DFT results

* adsorbed Co monomer at a type-B step (triangular microfacet) on Cu(111): transition-state theory on PBEsol with r²SCAN+rVV10's prefactor (remark: the same calculation in r2SCAN+rVV10 missed its lab check on barriers; the prefactor is assumed, and may be tenfold off) rate per path of descending the step by exchange (25 °C) 5.4e+10 s⁻¹